{"compound": "Al0.75Sc0.25N:Y (12.5 cat%), layered hexagonal structure with the layers fixed flat", "system": "fully relaxed, single Al30Sc12Y6N48 SQS", "method": "DFT (r2SCAN)", "remark": "not checked against measurements", "lattice constant a [Å]": 3.489, "c-axis lattice constant [Å]": 4.387}
{"compound": "MgCp2 adsorbed on bare amorphous InGaZnO4", "system": "0.86 intact molecules per nm²", "method": "r2SCAN+rVV10", "remark": "not checked against measurements; partly dissociated, with a bond stretched by over 18%; one small patch, and a learned potential made the glass; at best metastable, as a reacted form is lower in r2SCAN+rVV10", "E_ad (negative values indicate attraction to the surface) [eV]": -2.74}
{"compound": "the reaction cyclo[C(CH3)N(CH3)SiN(CH3)]* → SiN(C(CH3)(NCH3))(CH3)* on Ru(10-11)", "method": "RPBE//rev-vdW-DF2", "remark": "not checked against measurements", "reaction energy relative to isolated adsorbed species, without coadsorbate interactions [eV]": -0.66}
{"compound": "GaP", "system": "B-on-P substitution", "method": "DFT (r2SCAN)", "remark": "the spin is unsure", "unpaired electron count at charge -1": 1, "unpaired electron count at charge -2": 0.0, "B local moment for q = -1 (PAW sphere) [Bohr magnetons]": 0.12}
{"compound": "reactant complex of the gas-phase abstraction Rh(EtCp)(chd) + H → Rh(cyclo[C(CH2CH2)CHCHCHCH])(chd) + H2", "system": "doublet; chd: 1,3-cyclohexadiene", "method": "ωB97X-D3(BJ)", "C–H separation for the bond that undergoes scission in the reaction [Å]": 1.10, "bond order (Mayer) of the C–H bond broken on going from reactants to products": 0.96, "internuclear distance R(H–H) of the bond created by the reaction [Å]": 2.85, "bond order (Mayer) of the H-H bond created by the reaction": 0.00}
{"compound": "adsorbate-free Si(001)-(2×1)", "system": "reaction SiH4(g) → SiH3* + H* (dissociative adsorption; SiH3 goes to the Si atom and H to the Ga atom) at the two atoms of one dimer (bare Si and bare Ga), 2.36 nm² supercell", "method": "r2SCAN+rVV10", "remark": "not checked against measurements", "adsorption energy before reaction (negative if bound) [eV]": -0.44, "energy change on going from the separated reactants to the product [eV]": -1.31}
{"compound": "gas-phase SnCl2 + Si2H6 ligand-exchange product complex before dissociation into SnHCl and SiH3SiH2Cl", "system": "in the singlet electronic state", "method": "PBE0-D3(BJ)//ωB97X-D3(BJ)", "remark": "not checked against measurements", "relative enthalpy at 298 K (vs. separated reactants) [kJ/mol]": 24.9}
{"compound": "hydroxylated monoclinic HfO2(001), with 7.6 bridging OH per nm²", "system": "reaction O-Hf(C5H5)(NMe2)2* + H2O → O-Hf(C5H5)(NMe2)(OH)* + HNMe2 (co-reactant's ligand exchange; following O-H* + HfCp(NMe2)3 → O-Hf(C5H5)(NMe2)2* + HNMe2; the grafted Hf is bonded to two O and one OH of the surface), 1.06 nm² cell", "method": "transition-state theory on ωB97M-V//r2SCAN+rVV10", "remark": "r2SCAN+rVV10 missed its lab check on barriers; a higher saddle may lie on the way; the barrier may be largely the molecule's release from another site", "decadic logarithm of the rate per available site in 1/s, from the gas phase over the barrier, at 1 Torr and 200 °C": 1.6, "decadic logarithm of the rate per available site in 1/s, from the gas phase over the barrier, at 1 Torr and 300 °C": 1.6, "decadic logarithm of the rate per available site in 1/s, from the gas phase over the barrier, at 1 Torr and 400 °C": 1.7, "lg(k/s⁻¹), adsorbed state → TS, at 100 °C": 0.8, "lg(k/s⁻¹), adsorbed state → TS, at 200 °C": 3.3, "lg(k/s⁻¹), adsorbed state → TS, at 300 °C": 4.9}
{"compound": "2H-S2W", "space_group": "#194", "system": "Bi-on-W substitution", "method": "DD-RSH-CAM", "remark": "not converged with the cell's size; a lower state may be missing; this method missed its lab check on levels", "0–0 transition energy for electron capture starting from charge state 0 [eV]": 1.28, "relaxation energy E_rel (electron capture, initial charge 0) [eV]": 0.02, "E_em (radiative e⁻ capture, initial charge 0) [eV]": 1.26, "luminescence band width at 300 K for capture of an electron by the defect with charge 0 [eV]": 0.08}
{"compound": "Si-doped polar orthorhombic (Pca2_1) ZrO2 with Si on 6.25% of the cation sites and uncompensated vacancies on 3.12% of the O sites", "system": "stress-free, one Zr30Si2O62 SQS, homogeneous ferroelectric reversal along the tetragonal-mediated path", "method": "r2SCAN+rVV10", "remark": "not checked against measurements; the reversed state isn't stable", "activation energy to reach the tetragonal phase [meV per formula unit]": 13.4}
{"compound": "gaseous Ge(tBu)Cl3", "system": "name: (tert-butyl)trichlorogermane", "method": "ωB97M-V//ωB97X-D3(BJ)", "remark": "not checked against measurements", "ionisation energy (vertical) [eV]": 10.35, "first adiabatic ionization energy [eV]": 9.43, "adiabatic EA [eV]": 1.22, "negative-ion vertical detachment energy [eV]": 2.90}
{"compound": "an extra Na atom in hydrogenated amorphous silicon carbide (SiC:H) with 42% H", "system": "charge +1, Fermi level at mid-gap, mean over cells' lowest sites", "method": "DFT (r2SCAN)", "remark": "not checked against measurements; the glass is a bond-switching model", "solution energy relative to bulk Na [eV]": 0.05, "E_sol (ref. free Na atom) [eV]": -1.03}